Simulation summary

Formula  Symmetry  System  Theory  Remark  Electron effective mass [mₑ]
trigonal PbCdS2  No. 156  under 2 GPa pressure  GLLB-SC  -  0.46
Cd2Zn2S3Se  P3m1  on the lattice of Mg2Zn2S3Se  revPBE  -  0.15
monoclinic ScCu2InO4  No. 12  -4.5% biaxial strain parallel to (010)  LDA+U  -  0.51
In3Ga3S2Se4  Cm  -3% uniaxial strain along [100]  GLLB-SC  -  0.15
hexagonal RbNiCl3 (rubidium nickel trichloride)  No. 194  -0.75% biaxial strain parallel to (0001)  r²SCAN  doubtful  5.00
tetragonal InGa2B2N5  No. 119  -  PBE+D3(BJ)  -  0.26
ZrTiO4  Pmn21  +6.75% shear strain between [100] and [010]  PBEsol  -  0.93
trigonal InAl2P3  No. 156  under 8 GPa pressure  PBEsol  -  0.33